First-principles data

- LiMgPd [Pnma], wavelength: 633, thickness: 10: GGA-PBE smallest principal value of ħω_p 5.31 eV, power reflection coefficient at 633 nm 78 %, −ε′/ε″ (633 nm) 1.88, lightness L* 85, a* (CIE 1976 L*a*b*) 5, CIELAB b* 9
- YBi2Te [Cmcm]: rev-vdW-DF2 volume 31.5 Å³/atom
- Th6SiP7 [R3, no. 146]: r2SCAN, for the best-conducting or the mean polarisation (remark: above a zero of ε1 at 0.42 eV that is too damped to count) lowest plasmon resonance energy (max-conductivity or avg. polarization) 16.26 eV
- LiClF2 [I-42d, no. 122]: r2SCAN+rVV10 mass per unit volume 2.26 g/cc, E_compound − E_competing phases 97 meV per atom, cohesive energy (E_coh) 2.96 eV/atom
- Ag2InAlTe4 [I-4, no. 82]: DD-r2SCANH with spin-orbit coupling lowest direct band-to-band transition energy minus band gap in DD-r2SCANH 0.00 eV
- NaTeOF5 [P1, no. 1]: r²SCAN magnetic moment per atom 0.00 μB/atom
- TaB [I41/amd]: r²SCAN formation energy from the elements -0.86 eV/atom
- YBiCu2S4 [P2/m]: r²SCAN volume 21.4 Å³/atom